Calculated properties

crystal & symmetry & functional & remark & energy of formation [eV/atom] \\
\hline
spinel NiRh$_{2}$S$_{4}$ & - & r²SCAN & - & -0.59 \\
Sr$_{5}$Bi$_{2}$OSe & P4/mmm & r²SCAN & - & -1.82 \\
ScRh$_{2}$NiB & P4/mmm & mBEEF & doubtful: it includes the strain energy of another functional's geometry & -0.76 \\
Ca$_{6}$TaSO$_{7}$ & F$\bar{4}$3m & MS-PBEl & doubtful: it includes the strain energy of another functional's geometry & -2.60 \\